Simulation summary

An In atom (with a share of the trapped electrons; neighbours O at 2.12, 2.16, 2.29 and 2.36 Å; nearest metal Zn at 2.80 Å; 4.91 Å from the defect) at an O vacancy holding one H (charge -1; as H on metal; the missing O was bonded to 4 Zn; nearest metals Zn at 1.9 Å, Zn at 2.1 Å, Zn at 2.1 Å, Zn at 2.8 Å and Zn at 3.0 Å) in a-InGaZnO (In:Ga:Zn = 1:1:4) was studied in HSE06 ΔSCF on r²SCAN geometries (remark: not checked against measurements; a learned potential made the glass; it may ionize in a larger cell; metals trap two of the electrons, and in HSE06 such forms are almost never as stable as charge +1; without the cell's charged background, about 0.2 eV higher per unit of positive charge), where its core-level In 3d binding-energy shift (relative to its element's mean in the defect-free film) equals -0.77 eV.
dissociative electron ionisation of an isolated V(O)H₂ molecule giving neutral VH₂, O⁺ and 2 outgoing electrons was studied in ωB97M-V//ωB97X-D3(BJ) (remark: not checked against measurements; unsure, as CCSD(T) disagrees), where its thermochemical threshold energy at 0 K equals 19.77 eV.